Task: estimate the DFT (r2SCAN) result for Li3VO4 [I-42m].
Answer: density 2.69 g/cc and cohesive energy Ec 5.13 eV per atom

Task: estimate the HSEsol result for NaLiTl2Te4 [I-42m].
Answer: V/N 31.1 Å³/atom

Q: What does DFT (r2SCAN) give for CuTiF6 [P4/mmm]?
A: The V/N is 15.2 Å³/atom.

Task: estimate the DFT-PBE result for La2Th3O9 [P-3m1].
Answer: V/N 15.4 Å³/atom

Q: What does DFT (r2SCAN) give for CrB-type MnB?
A: The E_f is -0.46 eV per atom.
In experiments on MnB (Pnma), the formation enthalpy is -75.31 kJ/mol (298 K).

Task: estimate the r2SCAN+U result for AgNiRuO4 [P2/m].
Answer: total magnetic moment per atom 0.14 μB per atom

Task: estimate the r2SCAN+rVV10 result for RhThI [P4/nmm].
Answer: density 8.89 g/cc, E_compound − E_competing phases 88 meV/atom, cohesive energy Ec 5.58 eV per atom and density of states at the Fermi level 0.48 per eV per atom

Task: estimate the r2SCAN+rVV10 result for CuSc2Se4 [Fd-3m].
Answer: density 4.90 g/cc, E_compound − E_competing phases 48 meV/atom, cohesive energy Ec 4.75 eV per atom and density of states at the Fermi level 0.37 per eV per atom